DFT results

Within HSEsol, Ge7 Si2 Sn2 (space group P42/ncm) is found to have an E_f of 0.0 eV atom⁻¹.